r2SCAN, with faces that a learned potential relaxed and DFT didn't gives CaZnOSe [P63mc] (face: (1 1 6)) a formation energy of a 5 nm particle, from slabs that a learned potential relaxed and DFT didn't of -1.884 eV per atom.